BiBa$_{7}$Se$_{5}$ [No. 63]
functional: r2SCAN+rVV10
nearest-neighbour bond length d(Ba–Se): 3.23 Å
nearest-neighbour bond length d(Ba–Bi): 3.52 Å

Sn$_{6}$Ru$_{4}$Ba [No. 121]
functional: DFT (r2SCAN)
lightness (L*): 74
colour parameter a*: -1
CIELAB b*: -4
C* (CIELAB color): 4